First-principles data

## Al₃Ga₃P₅As (space group P3m1, #156)
r²SCAN results
softest optical mode frequency at q = 0 (negative if unstable): 49.95 1/cm
lattice thermal conductivity (κ_xx + κ_yy + κ_zz)/3 at room temperature: 46.92 W/(m K)
basal-plane (⊥ c) lattice thermal conductivity at room temperature: 54.89 W/(m K)
directionally averaged lattice thermal conductivity at room temperature without isotope scattering: 47.88 W/(m K)

## wolframite-type MoNiO₄, +1% biaxial strain in the (010) plane
GGA-PBEsol results
remark: not the ground state
softest optical mode frequency at q = 0 (negative if unstable): 108.9 1/cm